| compound | theory | remark | activation energy for migration of the Sn–vacancy pair on Mo sites [eV] |
|---|---|---|---|
| diffusion of tin atoms through the body-centred cubic molybdenum lattice | GGA-PBEsol | the same calculation in r2SCAN missed its lab check | 1.65 |